- PbAl<sub>2</sub>TiO<sub>6</sub> (P4/mmm, #123), under 10 GPa pressure: GGA-PBE volumetric strain -4.772 %